Crystal & Space group & System & Functional & Remark & Result \\
\hline
gaseous RuH2(PF3)3 & - & name: dihydridotris(trifluorophosphine)ruthenium & binary-encounter-Bethe (BEB) theory on G0W0 levels//ωB97X-D3(BJ) & not checked against measurements & electron-impact ionization rate constant (Maxwellian EEDF, T$_e$ = 2 eV) 3.5e-16 m³/s; electron-impact ionization rate constant (Maxwellian EEDF, T$_e$ = 3 eV) 3e-15 m³/s; electron-impact ionization rate constant (Maxwellian EEDF, T$_e$ = 5 eV) 2.2e-14 m³/s; electron-impact ionization rate constant (Maxwellian EEDF, T$_e$ = 10 eV) 1.3e-13 m³/s \\
baddeleyite (ZrO$_2$) & - & silicon–vacancy complex ($\mathrm{Si_{Zr}}$–$\mathrm{V_{O}}$), charge -1, spin 1/2, on the O site with 3 Zr at a mean 2.09 Å, about C1 symmetry, nucleus: O with 1 Si at 1.72 Å and 2 Zr at 2.11 to 2.15 Å, 1.72 Å from the atom with the most spin & PBEsol on HSE06 geometries & - & Fermi contact hyperfine coupling a$_{iso}$ of ¹⁷O -7.60 MHz; anisotropic ¹⁷O hyperfine coupling constant b (A∥ = a + 2b) -1.80 MHz; ¹⁷O nuclear quadrupole coupling e²Qq/h -2.22 MHz; net spin within the atom's Voronoi cell 0.027 electrons \\
In-Ga-Zn oxide (amorphous, 3:1:1 metal atomic ratio) & - & In atom (bonded to 6 O at 2.04 to 2.32 Å), defect-free quenched configuration #6 & r2SCAN & such values missed their lab check, which had only other elements; a learned potential made the glass & ¹¹⁵In NQCC (C_Q) 278 MHz; asymmetry parameter η of the electric field gradient tensor 0.53 \\
GaN (P63mc) with Sb on 1.39% of the N sites (6.1×10²⁰ cm⁻³) & - & periodic array of neutral dopants, at the undoped r2SCAN lattice, no spin-orbit coupling & TASK on r2SCAN geometries & not checked against measurements & doping-induced valence band edge shift (aligned at the host cores) -0.106 eV; spectral weight retained by the valence band edge 82 %; Sb contribution to the valence band maximum 1.6 %; CBM shift upon doping, with host-core alignment 0.021 eV; spectral weight retained by the conduction band edge 96 %; Sb share of the CB edge 0.5 % \\
a 6-atom Ru cluster on Si(111), with one CH3 on each top Si atom & - & lowest form found, unreacted with the surface & rev-vdW-DF2 & the same calculation in r2SCAN+rVV10 missed its lab check; may include a change of the surface itself; an atom lies within the surface; the lowest form lies wholly beneath the top layer; the flat form isn't level & formation energy per atom with respect to bulk metal 0.63 eV; energy released per atom on forming the adsorbed cluster from free gas-phase atoms (positive if exothermic) 6.53 eV; E_4 + E_2 − E$_N$ (adsorbed clusters, N the total number of atoms) 3.13 eV; E_3 + E_3 − E$_N$ (adsorbed clusters, N the total number of atoms) 3.79 eV \\
hydroxylated α-Al2O3(1-102), with 4.1 terminal OH and 4.1 bridging OH per nm², after adsorbing 3.3 HF per nm² & - & removal of one surface atom as H2O(g), periodic surface cell, 1.22 nm² in area & rev-vdW-DF2//r2SCAN+rVV10 & not checked against measurements; an upper bound; the starting surface has a lower form & removal energy at the easiest site found, with any ligands taken from the surface 1.57 eV \\
gaseous CrCl & - & name: chromium monochloride & G0W0@ωB97X-D3(BJ)//ωB97X-D3(BJ) & not checked against measurements & IE of occupied level 7, numbered from the top with degenerate levels merged 11.5 eV; IE of occupied level 8, numbered from the top with degenerate levels merged 22.9 eV \\
MgO & Fm-3m & Hg on Mg's site, charge -1, spin 1/2, about Oh symmetry, nucleus: O with 5 Mg at 1.93 to 2.12 Å and 1 Hg at 2.36 Å, 2.36 Å from the atom with the most spin, mean of 6 alike & HSE06 & - & Fermi contact hyperfine coupling a$_{iso}$ of ¹⁷O -110 MHz; anisotropic ¹⁷O hyperfine coupling constant b (A∥ = a + 2b) -12.2 MHz; ¹⁷O nuclear quadrupole coupling e²Qq/h 0.23 MHz; η$_Q$ 0.00; net spin within the atom's Voronoi cell 0.082 electrons; PAW-sphere s spin population of the atom 0.012 electrons \\
In-Ga-Zn oxide (amorphous, 1:1:4 metal atomic ratio) & - & Zn atom (bonded to 4 O and 1 H; to 5 O without the defect; 1.69 Å from the defect) at an O vacancy holding one H (charge -1; as H on metal; the missing O was bonded to 1 Ga and 2 Zn; nearest metals Ga at 1.6 Å, Zn at 1.7 Å, Zn at 2.3 Å, Zn at 3.1 Å and Zn at 3.2 Å) & r2SCAN & such values missed their lab check; a learned potential made the glass; metals trap two of the electrons, and in HSE06 such forms are almost never as stable as charge +1 & C_Q (e²qQ/h) of ⁶⁷Zn -26.9 MHz; asymmetry parameter η of the electric field gradient tensor 0.65 \\
cleavage of the Si–Cl bond in Si(SiH$_3$)$_3$–Cl (a cluster model of halogen-etched silicon) by HF in aqueous solution & - & with 6 extra explicit water molecules and 1 M etchant, via an associative route & ωB97M-V/C-PCM//B3LYP-D4 & this method missed its lab check; the change with temperature is unreliable; rough, as its top isn't a saddle & log10(k$_{Eyring}$/s⁻¹) per bond at 80 °C with 1 mol/L etchant 5.9 \\
P at the Σ7(321)[$\bar{1}$11] symmetric tilt GB in fcc Cu & - & on Cu sites, solute coverage 1.05 atoms/nm² & r2SCAN + Landauer transport & this method missed its lab check on pure metals' clean boundaries; may not be converged & excess specific resistance relative to the clean boundary 0.082 fΩ m²; specific resistance 0.238 fΩ m²; mean electron reflection probability 21.4 %; Landauer conductance per unit area 0.8993 ×10¹⁵ S/m² \\
4H-SiC & - & gallium–vacancy complex ($\mathrm{Ga_{Si}}$–$\mathrm{V_{C}}$), 4H polytype, charge 0, spin 1/2, on the hexagonal site of Si and the quasi-cubic site of C, about Cs symmetry, nucleus: C with 4 Si at 1.87 to 1.89 Å, 4.88 Å from the atom with the most spin, mean of 2 alike & r2SCAN on HSE06 geometries & in a test radical the isotropic part was over 25% off the all-electron value & isotropic ¹³C hyperfine coupling constant 27.7 MHz; anisotropic ¹³C HFC A$_{aniso}$ (A∥ = A$_{iso}$ + 2A_aniso) 2.93 MHz \\
beta-Si$_3$N$_4$ & P6$_3$/m, No. 176 & rhodium substituting for silicon, charge state 0, total spin 1/2, point group approx. Cs & HSE06 & - & summed spin population Σρ(N) 0.39 electrons; summed spin population Σρ(Rh) 0.57 electrons; summed spin population Σρ(Si) 0.04 electrons \\
monoclinic Ga$_2$O$_3$ & - & calcium–vacancy complex ($\mathrm{Ca_{Ga}}$–$\mathrm{V_{Ga}}$), at Ga sites with 4 O neighbors (average 1.84 Å) and 6 O neighbors (average 2.00 Å), spin moment 0 μB in the -2 charge state and 1 μB in the -3 charge state, with the -2 charge state in a metastable structure & HISS & one charge is never the lowest (negative U); may be a broken-symmetry spin state; the pair isn't bound at some charges; an unsure charge correction; the host also self-traps holes; such values missed their lab check & E$_{em}$ for hole capture at q = -3 (vertical, if radiative) 0.87 eV; vertical optical transition energy for hole ionization at q = -2 3.82 eV \\
Ru(0001)-(2×2)-O (hcp hollow, 1/4 ML) & - & band of the antisymmetric deformation of CH3 bonded to N (mixed with the umbrella of CH3 bonded to N; the higher in wavenumber of 2 such; 15 modes per cell) at the reacting site after the step Ti(NMe2)4 → Ti(NMe2)3* + NMe2*, computational cell 1.0 nm² in area & PBEsol & not checked against measurements; the product may have lower forms & per-cell infrared absorption intensity for light polarized normal to the surface 18 km/mol \\
Al$_3$Ti & I4/mmm, No. 139 & atomic site-swapping disorder, D022 structure, Bragg-Williams order parameter 0.89 (1 = perfect order, 0 = random), initialized ferromagnetically & PBEsol & relaxed without spin & RMS atomic displacement from lattice sites 0.04 Å; maximum principal strain of any cell against the equal-volume ideal crystal, uncertainty up to 2 percentage points 1.4 % \\
amorphous In-Ga oxide (In:Ga = 2:1) & - & O atom (bonded to 4 In; 2.47 Å from the defect) at interstitial H (charge -1; as H on metal; nearest metals Ga at 1.7 Å, In at 1.9 Å, Ga at 3.0 Å, In at 3.2 Å and In at 3.4 Å) & r2SCAN & such values missed their lab check; a learned potential made the glass; the structure isn't a minimum in HSE06; usually not the lowest form at this charge & ¹⁷O QCC (C_Q) -2.43 MHz; asymmetry parameter η of the electric field gradient tensor 0.54 \\
amorphous In-Ga-O with In:Ga = 1:5 & - & Ga atom (neighbours O at 1.79, 1.80, 1.85 and 1.95 Å; nearest metal Ga at 2.73 Å; 2.97 Å from the defect) at interstitial H (charge +1; as a hydroxyl; nearest metals Ga at 2.4 Å, In at 2.6 Å, Ga at 2.7 Å, Ga at 2.9 Å and Ga at 3.0 Å) & r2SCAN & not checked against measurements; a learned potential made the glass; without the cell's charged background, about 0.2 eV higher per unit of positive charge; with the core hole its sign may differ & initial-state contribution to the Ga 1s binding energy shift from the average over Ga atoms in the defect-free film 0.02 eV; initial-state Ga 1s core-level binding energy shift relative to the same atom in the defect-free structure 0.24 eV \\
silicon–silicon bond cleavage of SiH$_3$–SiH$_3$ by water in aqueous solution, modelling silicon & - & 4 additional explicit water molecules, pure water, associative mechanism & PBE0-D3(BJ)/SMD//B3LYP-D4 & this method missed its lab check; in ωB97M-V/SMD it lies below a neighboring minimum, so is no barrier from that side & Gibbs activation energy ΔG‡ of TS1 measured from the separate reactants (2 H transfers with formation of the Si-O bond, 25 °C) 106.1 kJ/mol \\
gas-phase dissociative electron attachment e⁻ + Mg(SiMe3)Cl → Mg(SiMe3)⁻ + Cl & - & - & CCSD(T)//ωB97X-D3(BJ) & not checked against measurements & thermochemical reaction threshold ΔE(0 K) 3.86 eV \\
OH-terminated α-cristobalite SiO$_2$(101) with 4.9 single Si-OH groups per nm² & - & gain peak (mostly the O-H stretch of OH bonded to Si) in the infrared difference spectrum (after less before, reacting groups only, field normal to the surface, 20 cm-1 line width) of the step O-HfCl3* + H2 → O-HfHCl2* + HCl (earlier: HfCl4 binds at O-H and loses Cl as HCl), computational cell 1.6 nm² in area & r2SCAN+rVV10 & such values missed their lab check in r2SCAN+rVV10; the product may have lower forms & harmonic normal-mode frequency 3795 1/cm \\
silver segregated at the Mo(110)∥TiN(001) coincidence interface & - & solute on the most open Mo site, one per 0.84 nm², 12:10 cell match, 26.2° rotation, TiN strain -1.9% and -4.1% & r2SCAN & not checked against measurements; an idealized interface, with no sites tried inside the TiN & segregation energy relative to a substitutional site in bulk Mo (negative = favorable segregation) -0.97 eV \\
pristine InAs(110) & - & surface As atom (bonded to 3 In, and to W of the adsorbate; 0.4 Å below the adsorbate-free surface's top heavy atom) beside the adsorbed product of the step WF6 → WF5* + F*, surface coverage 0.64 nm⁻² & HSE06 ΔSCF on r2SCAN+rVV10 geometries & its lab check passed, but had no case like this; the product may have lower forms; less sure, as electrons probably drifted into a level that the hole pulls down & As 3d5/2 relative binding energy (substrate line set to zero) 0.38 eV \\
amorphous In-Ga oxide (In:Ga = 1:1) & - & O atom (bonded to 1 In and 2 Ga; 2.91 Å from the defect) at an O vacancy (charge +2; the missing O was bonded to 3 In and 1 Ga; nearest metals In at 2.4 Å, In at 2.5 Å, Ga at 2.7 Å, In at 2.7 Å and Ga at 3.2 Å) & HSE06 on r2SCAN geometries & such values missed their lab check; a learned potential made the glass; the structure isn't a minimum in HSE06 & ¹⁷O QCC (C_Q) 6.60 MHz \\
H interstitial in the interfacial region of Al$_2$O$_3$ on In-terminated (001) InAs & - & 4.5 Å into the amorphous Al2O3 from interface 2, the lower cation-terminated (001) face of InAs against Al2O3, bonded to 1 O at charge +1, bonded to 2 Al at charge -1 & r2SCAN & one site in one model; shallow levels aren't counted; includes a wider rearrangement of the stack & charge state stable throughout the band gap of InAs 1 e \\
amorphous InGaZnO4 of low density (4.75 g/cm³) & - & O atom (bonded to 2 In, 1 Ga and 1 Zn; 3.28 Å from the defect) at two interstitial H from a split H2 (charge 0; as one H on metal and a hydroxyl; the metals nearest to either H are Zn at 1.6 Å, Ga at 2.5 Å, Zn at 2.5 Å, Ga at 3.2 Å and In at 3.7 Å) & HSE06 on r2SCAN geometries & such values missed their lab check; a learned potential made the glass & ¹⁷O QCC (C_Q) -3.89 MHz \\
MoCl$_4$* dissociation to MoCl$_3$* + Cl* on Cl/Mo(321) with an initial coverage of 7.2 Cl atoms/nm² & - & slab area 1.11 × 10⁻¹⁴ cm² per cell & harmonic transition-state theory on rev-vdW-DF2 & this method missed its lab check on clean surfaces' barriers; the layer rearranges into a higher form than its reference, and a lower one may exist; an adsorbed state may be short-lived; it may split as it lands; the saddle has no imaginary mode on a rigid slab; the saddle is mainly another motion than the bond's breaking; may be too fast, as any rise to the separated fragments isn't counted & log₁₀ of the forward rate constant k$_f$ (s⁻¹) at 200 °C 12.2; log₁₀ of the forward rate constant k$_f$ (s⁻¹) at 300 °C 12.2; log₁₀ of the forward rate constant k$_f$ (s⁻¹) at 400 °C 12.2 \\
pristine InP(110) & - & O atom (in O3Ru; bonded to Ru, and to P and In of the surface) of reacted RuO4 (split into O3Ru (on In and P) and O (on In and P)), surface coverage 0.68 nm⁻² & HSE06 ΔSCF on r2SCAN+rVV10 geometries & not checked against measurements; other products may be lower & O 1s binding energy shift relative to O bonded to Ru in gas-phase RuO$_4$ -2.92 eV \\
zinc blende ZnS & F$\bar{4}$3m, No. 216 & diffusion of interstitial lanthanum, path: the lowest for long-range travel, charge +3 & DD-r2SCAN & not checked against measurements & lowest principal component of the activation elastic dipole tensor, transition state minus the orientation average of the ground state (positive if the crystal expands) -3.1 eV; intermediate principal value of the saddle-point elastic dipole tensor relative to the orientation-averaged ground state (positive = expansive) -0.4 eV; maximum eigenvalue of the elastic dipole difference P$_{saddle}$ − ⟨P$_{gs}$⟩, with ⟨ ⟩ the average over orientations (positive = expansive) 8.1 eV \\
2H-AlN & - & hydrogen–nitrogen complex ($\mathrm{H_{i}}$–$\mathrm{N_{i}}$), charge +1, C1 symmetry, local vibrational mode: the highest of 4, mainly a stretch of N-H & RPBE at r2SCAN's lattice & - & mode frequency (harmonic) 3075 1/cm \\
t-phase Hf$_{0.25}$Zr$_{0.75}$O$_2$ (P42/nmc) with 6.25% Y (cation-site basis) and 1.56% compensating O vacancies (O-site basis) & - & fully relaxed Zr$_{23}$Hf$_7$Y$_2$O$_{63}$ supercell, one special quasi-random structure & r2SCAN & - & min(a$_{pc}$, b$_{pc}$, c$_{pc}$) 5.101 Å; intermediate edge length of the pseudocubic cell 5.107 Å; longest pseudocubic lattice parameter 5.201 Å \\
the reaction Si2Cl6* → 2 SiCl3* on Ni-terminated δ-Ni2Si(100) (axes b < a < c) precovered with 22.9 Ni per nm² & - & 1.05 nm² cell & r2SCAN+rVV10//rev-vdW-DF2 & the same calculation in rev-vdW-DF2 missed its lab check on clean surfaces' barriers; may include the slab's own magnetism; the path may rise further; only an estimate, as no saddle converged; further bonds break past the saddle & forward activation barrier from the adsorbed reactant 0.39 eV; E$_{TS}$ relative to the gas-phase reactant -1.14 eV \\